Simulation summary

Q: What does HSE06 give for monoclinic NbTi₂NiN₅ (C2/m, No. 12)?
A: The computed min. direct gap is 0.79 eV and the ρ_calc is 6.10 g/cm^3.

Q: What does r2SCAN give for Mn3Ni (P4/mmm)?
A: The E_form is -0.14 eV atom⁻¹.

Task: estimate the r2SCAN+rVV10 result for the (0001) surface of CsRb2TlAt4 (R-3m).
Answer: γ_surf 0.22 J/m2

Task: estimate the r2SCAN result for monoclinic Cs₃SiTe₃ (C2/m, No. 12).
Answer: magnetization M 0.00 μ_B/atom

Q: What does r2SCAN give for trigonal Sc₂MnNa₂O₅ (P3m1, No. 156)?
A: The maximum atomic magnetic moment μ_max is 3.82 μB, the saturation magnetic polarisation J_s is 0.00 T and the FM stabilisation energy against the most favourable competing order is -233.4 meV per magnetic atom.

Q: What does r2SCAN give for MnCo2ZnAl4 (R-3m)?
A: The maximum atomic magnetic moment μ_max is 3.24 μB, the saturation magnetic polarisation J_s is 0.00 T, the absolute DOS spin polarization at E_F is 0.00 % and the FM stabilisation energy against the most favourable competing order is -20 meV per magnetic atom.

Q: What does r2SCAN+rVV10 give for triclinic Cu₂SiO₆Se (P1, No. 1)?
A: The maximum atomic magnetic moment μ_max is 0.68 μB, the saturation magnetic polarisation J_s is 0.00 T and the FM stabilisation energy against the most favourable competing order is -42 meV per magnetic atom.

Task: estimate the r2SCAN+U result for monoclinic Co₃CuO₄ (C2/m, No. 12).
Answer: computed min. direct gap 0.91 eV